Calculated properties

Crystal, Symmetry, Functional, "Volume, as a learned potential alone relaxes it [Å³ per atom]", "Formation energy, as a learned potential alone relaxes it [eV per atom]", "Energy above rivals, as a learned potential alone relaxes it [meV per atom]"
tetragonal CaMnN, P42/mmc, "the learned potential PET-OMATPES, at its own relaxed structure and not DFT's", 16.76, -0.741, 63